DFT results

HSE06 run on monoclinic zirconium dioxide in P21/c, monoclinic, Zr-site Sr (SrZr), charge -1, spin 1/2, about C1 symmetry, nucleus: Zr with 7 O at 1.98 to 2.34 Å, 2.11 Å from the atom with the most spin (remark: this charge is never the stable one; the isotropic part is numerically unsure by about 3 MHz; the isotropic part lacks core polarization) finished: isotropic component of the ⁹¹Zr hyperfine tensor = 13.8 MHz